Simulation summary

SiO$_2$(101) (α-cristobalite, 4.9 single silanols/nm²), band of the O-H stretch of OH bonded to Hf (the highest in wavenumber of 3 such; one mode per cell) at the reacting site before the step Hf-O-H* + InMe3 → Hf-O-InMe2* + CH4 (earlier: HfCl4 binds at O-H and loses Cl as HCl, then H2O replaces the grafted group's Cl with OH, releasing HCl (three times)), 1.6 nm² surface cell / GGA-PBEsol (remark: such values missed their lab check in r2SCAN+rVV10) / harmonic wavenumber 3828 cm-1